DFT results

At the MACE-MPA-0 (machine-learned potential) level, Ta4Co7Ag (R-3m) shows a volume of 13 Å³/atom.